With revPBE+D3(BJ), we obtain for InGaAlAs3 [Pm] (remark: doubtful: it includes the strain energy of another functional's geometry) an excess enthalpy over a mechanical mixture of Pm In₂AlAs₃ and Pm Ga₂AlAs₃ of 8.612 meV atom⁻¹.
Calculations on Al₂GaIn₃As₆ [Pm] with DFT-PBEsol yield an excess enthalpy over a mechanical mixture of Pm In₂AlAs₃ and Pm Ga₂AlAs₃ of 10.44 meV atom⁻¹.